Calculated properties

According to DFT (r2SCAN), orthorhombic SrAuIn [Pnma] has a volume per atom of 26 A^3/atom.

At the DFT (r2SCAN) level, tetragonal ScFe2Si2 [I4/mmm] (spin polarisation off) shows an incompressibility of 166 GPa.

At the DFT (r2SCAN) level, CuOsO3 [C2/m] shows a maximum local moment m_max of 1.07 μ_B, a saturation magnetic polarisation J_s of 0.00 T and an energy gain of the FM state over the most stable alternative spin configuration of -154 meV per magnetic atom.

According to hybrid DFT (HSE06), hexagonal EuCl3 [P63/m] has a calculated smallest direct gap of 1.42 eV.

At the DFT (r2SCAN) level, VMnB4 [P6mm] shows a calculated density of 5.27 g/cm³, a decomposition energy ΔE_d (compound minus competing phases) of 33 meV/atom, a cohesive energy of the solid of 5.98 eV/atom and a N(E_F) of 0.19 per eV per atom.

According to r²SCAN+U, FeCrO4 [I-4] has a formation energy from the elements of -1.6 eV/atom.

According to optB86b-vdW, hexagonal LaHBr2 [P63/mmc] has a magnetization M of 0.0 μB per atom.

At the hybrid DFT (HSE06) level, B9O [C2/m] shows a calculated VBM–CBM gap of 3.2 eV.